Simulation summary

Q: What does r²SCAN on r²SCAN+rVV10 geometries give for a Zn atom (in C2H5Zn; bonded to C, and to 3 Rh of the surface) of reacted ZnEt2 (split into C2H5Zn (on Rh) and C2H5 (on Rh)) on uncovered (111) face of rhodium (adsorbate coverage of 1.01 per nm²) (remark: other products may be lower)?
A: The Bader charge of Zn (ground state) is 0.57 e, the Bader charge of Zn (with the core hole, counting its charge) is 0.91 e and the adsorbate's gain of Bader electrons with the core hole (which overstates the charge transfer) is 0.72.

Task: estimate the r²SCAN on r²SCAN+rVV10 geometries result for a surface Zn atom (bonded to 4 O; 1.6 Å below the adsorbate-free surface's top heavy atom) beside intact adsorbed SiH(NMe2)3 on bare amorphous InGaZnO4 (coverage 0.86 per nm²) (remark: one small patch, and a learned potential made the glass; at best metastable, as a reacted form is lower; a bond of the surface opens).
Answer: Bader charge of Zn (ground state) 1.32 e and Bader charge of Zn (with the core hole, counting its charge) 1.90 e

Task: estimate the r²SCAN result for a-SiO2 with one OH per six Si and one extra Zn atom (charge state 0, averaged over cells) (remark: the glass is a bond-switching model).
Answer: Bader charge of Zn (at the start of migration) 1.01 e, net spin moment (at the start of migration) 0 μB, distance from Zn to its nearest atom (at the start of migration) 1.48 Å and strain energy of the glass (at the start of migration) 5.69 eV

Task: estimate the r²SCAN on r²SCAN+rVV10 geometries result for a surface Zn atom (bonded to 3 O, and to O of the adsorbate; 1.4 Å below the adsorbate-free surface's top heavy atom) beside the adsorbed product of the step OH* + CF3COOH → O2CCF3* + H2O on hydroxyl-covered wurtzite-type ZnO(0001) bearing 5.6 bridge-bonded OH groups per square nanometer (adsorbate coverage of 0.92 per nm²) (remark: the slab has an unscreened polarization field; the product may have lower forms).
Answer: Bader charge of Zn (ground state) 1.29 e and Bader charge of Zn (with the core hole, counting its charge) 1.89 e